First-principles data

- WSSe, two-dimensional crystal, in-plane uniaxial ε = +3%, ⊥ shortest lattice translation, other dimensions kept constant: RPBE conduction-band effective mass 0.34 m_0
- Cd2InGaO5 (P63/mmc), -0.8% biaxial strain in the (10-10) plane: DFT (PBE) (remark: doubtful: the gap is so narrow that the bands may be inverted) conduction-band effective mass 0.10 m_0